crystal & space group & case & method & remark & result \\
\hline
4H-silicon carbide & - & oxygen–oxygen complex (O_i–O_i), 4H polytype, charge -1, spin 1/2, about C1 symmetry, nucleus: C with 4 Si at 1.86 to 1.90 Å, 2.92 Å from the atom with the most spin & HSE06 & this charge is never the stable one & isotropic ¹³C hyperfine coupling a 9.81 MHz; axial ¹³C hyperfine coupling b (A∥ = a + 2b) 3.34 MHz; net spin on the atom (in its Voronoi cell) 0.029 electrons; net s spin on the atom (in its PAW sphere) 0.002 electrons; net p spin on the atom (in its PAW sphere) 0.016 electrons \\
C & Fd-3m & Ti on C's site, charge -1, spin 1/2, about D2d symmetry, nucleus: C with 4 C at 1.54 Å, 4.36 Å from the atom with the most spin, mean of 8 alike & PBEsol on HSE06 geometries & - & isotropic ¹³C hyperfine coupling a 4.01 MHz; axial ¹³C hyperfine coupling b (A∥ = a + 2b) 0.30 MHz; net spin on the atom (in its Voronoi cell) 0.002 electrons \\